First-principles data

[r²SCAN-D4//ωB97X-D3(BJ)] gas-phase electron-impact dissociative ionization e + CoClBr2 → CoBr2⁺ + Cl + 2e (remark: not checked against measurements; a ground state's spin is unsure): 0 K thermochemical threshold energy = 12.13 eV
[r²SCAN-D4//ωB97X-D3(BJ)] intermediate of the gas-phase ligand exchange BCl3 + Al(N(CH3)2)3 → BCl2N(CH3)2 + Al(N(CH3)2)2Cl, singlet spin state, old bonds retained alongside the new (remark: not checked against measurements): relative enthalpy at 298 K (vs. separated reactants) = -162.7 kJ mol⁻¹